InGaZnO4 with an amorphous structure, 11 O atoms (those within 4 Å of the defect) at an O vacancy (charge +2; the missing O was bonded to 2 In and 1 Zn; nearest metals In at 2.0 Å, In at 2.1 Å, Zn at 2.8 Å, Zn at 3.5 Å and Ga at 3.6 Å) by DFT-r2SCAN (remark: not checked against measurements; a learned potential made the glass; includes a lasting rearrangement of the glass; without the cell's charged background, about 0.2 eV higher per unit of positive charge) => mean initial-state ΔE_B(O 1s) relative to the same atoms with no defect 0.15 eV